Computed values

compound  space group  method  result
Cs2InAlF6  Fm-3m, no. 225  r2SCAN  formation enthalpy -3.16 eV atom⁻¹
Mo2Os2Ir5Pt  C2/m, no. 12  r2SCAN  shear modulus G 183 GPa; Young's modulus (Y) 471 GPa